At the DFT-PBEsol level, HfTa6Al (Pm-3, No. 200) shows a heat of formation of 0.0 eV atom⁻¹. According to DFT (r2SCAN), PdCd (P63/mmc, No. 194) has a heat of formation of -0.3 eV atom⁻¹. According to hybrid DFT (HSE06), Li2Cd(CN2)2 (P-3m1, No. 164) has a heat of formation of -0.3 eV atom⁻¹. At the DFT (r2SCAN) level, YSbO4 (P2/c, No. 13) shows a heat of formation of -2.6 eV atom⁻¹. At the r2SCAN+rVV10 level, V2Mo3O14 (C2) shows a heat of formation of -2.2 eV atom⁻¹. According to DFT (r2SCAN), NaNiVO4 (R-3, No. 148) has a heat of formation of -2.1 eV atom⁻¹. According to r2SCAN+rVV10, MgSnO2 (Pca21, No. 29) has a heat of formation of -2.2 eV atom⁻¹. According to DFT (r2SCAN), SrCaSn2O6 (R-3, No. 148) has a heat of formation of -2.4 eV atom⁻¹. At the r2SCAN+U level, BaBi2Co2O8 (R-3) shows a heat of formation of -1.3 eV atom⁻¹. At the DFT (r2SCAN) level, V3GaB8 (P6/mmm) shows a heat of formation of -0.5 eV atom⁻¹. At the DFT (r2SCAN) level, Al2Ti2TaNbO12 (Pma2, No. 28) shows a heat of formation of -3.2 eV atom⁻¹. At the r2SCAN+rVV10 level, Na2ZnI4 (Pnma, No. 62) shows a heat of formation of -1.1 eV atom⁻¹. According to DFT (r2SCAN), CaHf3C2N2 (R-3m) has a heat of formation of -1.4 eV atom⁻¹. At the DFT (r2SCAN) level, chalcopyrite zinc silicon diarsenide (I-42d, No. 122) shows a heat of formation of -0.3 eV atom⁻¹. In experiments on ZnSiAs2 (I-42d), the formation enthalpy is -92.9 kJ/mol, or -0.241 eV/atom. At the DFT (r2SCAN) level, Lu2TlC (R-3m, No. 166) shows a heat of formation of -0.6 eV atom⁻¹. At the r2SCAN+rVV10 level, Li2HgSiTe4 (I-42m, No. 121) shows a heat of formation of -0.5 eV atom⁻¹. According to DFT (r2SCAN), K2TlGaSn4 (Cc, No. 9) has a heat of formation of -0.2 eV atom⁻¹. At the DFT-PBEsol level, BaSr2Nb4O8Te (P21/m, No. 11) shows a heat of formation of -2.6 eV atom⁻¹. At the DFT (r2SCAN) level, hexagonal yttrium disilicide shows a heat of formation of -0.5 eV atom⁻¹. According to DFT (r2SCAN), SrLaAlGeO6 (F-43m, No. 216) has a heat of formation of -3.0 eV atom⁻¹. According to r2SCAN+rVV10, CaSc4Se4I2 (P-3m1, No. 164) has a heat of formation of -1.8 eV atom⁻¹. According to DFT (r2SCAN), boron monosulfide (R-3, No. 148) has a heat of formation of -0.4 eV atom⁻¹. At the DFT (r2SCAN) level, Hf3CO4 (Cmcm) shows a heat of formation of -3.0 eV atom⁻¹. At the DFT (r2SCAN) level, Sc3ZrNb2N6 (Cmcm, No. 63) shows a heat of formation of -1.9 eV atom⁻¹.